m-zirconium oxide, Sc_Zr–Mg_Zr center, charge -1 | r2SCAN meta-GGA | Q_Zr (Bader, single atom at r = 4.6 Å from the defect centre) 2.65 e
W(001)/Hf0.5Zr0.5O2 (orthorhombic)/W(001) + 6.0 O/nm², Zr atom (bonded to 6 O at 2.03 to 2.24 Å; 3.5 Å from the defect's centre; 3.2 Å into the orthorhombic Hf0.5Zr0.5O2 from the electrode's outer plane that the polarization points towards) at N on O's site (in the electrode's outer plane that the polarization points towards) in a stack | r2SCAN meta-GGA (remark: one small model of the interface; the stack has a lower, rebuilt form; includes a wider rearrangement of the stack; atoms move off their sites) | ground-state Bader charge of Zr 2.61 e | on-site electron population difference, core-hole state minus ground state, in bands within ~1 eV of EF 0.81
m-ZrO2(010) with TiN(001) top and bottom electrodes and 5.5 additional O atoms per nm², Zr atom (bonded to 6 O at 2.02 to 2.27 Å and 1 Cl at 2.57 Å; bonded to the added Cl; 3.5 Å into the monoclinic ZrO2(010) from the electrode's outer plane) at interstitial Cl (2.3 Å into the monoclinic ZrO2(010) from the electrode's outer plane) in a stack | r2SCAN meta-GGA (remark: one small model of the interface) | ground-state Bader charge of Zr 2.64 e | on-site electron population difference, core-hole state minus ground state, in bands within ~1 eV of EF 0.44
ordered Hf0.5Zr0.5O2 in Pc, Ti_Hf–C_O center, polar orthorhombic phase, Hf and Zr in alternate (001) planes, charge +2, on the O site with 2 Hf at 2.04 to 2.13 Å and 1 Zr at 2.17 Å | r2SCAN meta-GGA | Q_Zr (Bader, single atom at r = 3.7 Å from the defect centre) 2.68 e | Q_O (Bader, single atom at r = 5.0 Å from the defect centre) -1.33 e